Computed values

SbSeI (Pnma), (103) surface by r2SCAN+rVV10 -> surface energy 0.3 J m⁻²
M-samarium tantalate by r²SCAN -> crystallographic density Dx 8.49 g/cm³, decomposition energy (negative if stable) 5 meV/atom; vs observed: density 8.55 g/cm³ (X-ray diffraction)
La2MgSi2 (P4/mbm) by r²SCAN -> ΔE_H* (r2SCAN) -0.99 eV
Ba15Cu32GeO32 (I-4m2) by r²SCAN -> crystallographic density Dx 5.97 g/cm³, decomposition energy (negative if stable) 67 meV/atom, cohesive energy per atom 4.55 eV per atom
NaAlTe2 (I-42d) by r²SCAN -> crystallographic density Dx 3.74 g/cm³, decomposition energy (negative if stable) -6 meV/atom, cohesive energy per atom 3.14 eV per atom
KV3O7 (Pmmn) by r²SCAN (remark: the magnetic order is undecided) -> max. atomic moment 0.64 μ_B, saturation magnetization 0.00 T, energy change from FM to the most stable non-FM ordering -1 meV per magnetic atom
Zn2InSbO6 (R3) by HSE -> computed minimum direct band gap 3.09 eV, computed energy gap including spin-orbit interaction 3.08 eV
BiAl(BO3)2 (C2) by the study of doping limits (r2SCAN, against HSE06's band edges) -> n-type Fermi-level limit below EC 1.16 eV
Ag2HgSiSeS3 (Cm) by r2SCAN+rVV10 -> Wulff shape elongation 1.1, percentage area of the main crystallographic form in the equilibrium habit 31 %, Wadell sphericity of the Wulff polyhedron 0.93
Hf2Ni21B6 (Fm-3m) by GGA-PBEsol -> formation energy -0.4 eV per atom
In31NbTe16Se32 (Cm) by r2SCAN+rVV10 -> crystallographic density Dx 5.04 g/cm³, decomposition energy (negative if stable) 37 meV/atom, cohesive energy per atom 3.26 eV per atom
Ag2CuSbTe4 (I-4) by r²SCAN -> formation energy -0.1 eV per atom
LaSbS3 (P21/c) by r2SCAN+rVV10 -> crystallographic density Dx 4.61 g/cm³, decomposition energy (negative if stable) 36 meV/atom, cohesive energy per atom 4.64 eV per atom
GdTeBr (Pmmn) by r²SCAN -> formation energy -1.9 eV per atom
Ba3NiRu2O9 (P63/mmc), (10-10) surface by r²SCAN -> ionization potential (IP) 3.9 eV
RbCuO2 (Cmcm) by HSE -> formation energy -0.9 eV per atom